Calculated properties

At the DFT (LDA) level, the gallium tantalum oxide GaTaO4 (space group C2, monoclinic) (remark: doubtful) shows a harmonic mean of the directional hole effective masses of 4.918 mₑ. According to DFT (r2SCAN), ScSn2NbO6 (space group Amm2) has a harmonic mean of the directional hole effective masses of 0.614 mₑ. At the LAK level, S3SeTeZn5 (space group Imm2, orthorhombic) (-1.5% (001) biaxial strain) (remark: doubtful) shows a harmonic mean of the directional hole effective masses of 0.484 mₑ. According to DFT-PBE, GeLi2S3 (space group Cc, monoclinic) (shear strain of +3.38% between the [001] and [010] directions) (remark: doubtful) has a harmonic mean of the directional hole effective masses of 0.823 mₑ. At the optB88-vdW level, cubic perovskite GaLaO3 (remark: doubtful) shows a harmonic mean of the directional hole effective masses of 0.972 mₑ. According to DFT-PBEsol, the lead strontium zirconium oxide PbSrZr2O6 (space group R3m, rhombohedral) has a harmonic mean of the directional hole effective masses of 1.512 mₑ. According to optB88-vdW, ordered Hf0.5Zr0.5O2 (space group I4_1/a, tetragonal) (remark: doubtful) has a harmonic mean of the directional hole effective masses of 1.530 mₑ. According to RPBE+D3, AsBi5Se3Te3 (space group P3m1, trigonal) (remark: doubtful: the gap is so narrow that the bands may be inverted) has a harmonic mean of the directional hole effective masses of 0.293 mₑ.